MoGe5N8 (space group Pmna), far pair | r²SCAN (remark: doubtful) | binding energy E$_b$ of the defect pair (negative for attraction): -0.229 eV
ScCu9Al2 (space group C2/m), neutral Al-on-Cu antisite (7-fold site), 36-atom cell, from the pure elements | GGA-PBEsol | E$_f$: -0.63 eV
Zr$_5$Te$_6$ (space group #164), antimony-on-zirconium substitution (site 1 of 4), sublattice concentration 1/15 | HSE | density of states within about 0.4 eV of the Fermi energy: 0.462 states/eV per atom
AlMnB(010) surface (space group #12), t$_{film}$ = 4.4 Å | PBEsol+DMFT | calculated band gap: 0.00 eV
BaLiOH (space group #129), neutral vacancy on the barium sublattice, 32-atom host supercell | HSE (remark: doubtful: the moment doesn't fit the electron count, so bands are partly filled on this k-mesh) | calculated largest spacing between adjacent energy levels near the Fermi level: 3.618 eV | calculated energy gap between occupied and unoccupied states: 0.000 eV | total spin magnetic moment of the cell: 1.5 μB | maximum local spin moment: 0.288 μB
MnV$_{10}$(001) surface (space group #12), t$_{film}$ = 14.6 Å | HISS | calculated band gap: 0.00 eV
Pd$_3$B (space group #62), silver-on-palladium substitution (14-fold site), 4.17% Ag doping | r²SCAN | unit-cell edge length a: 5.495 angstrom | cell length b: 7.653 angstrom | c-axis lattice parameter: 4.863 angstrom | average distance from the dopant site to its 2 nearest neighbors: 2.340 angstrom | change in average atomic volume: 0.566 %
La3SnO2 (space group I4/mmm), neutral La interstitial, 30-atom cell, from the pure elements | optPBE-vdW (remark: doubtful: it includes the strain energy of another functional's geometry) | E$_f$: 3.46 eV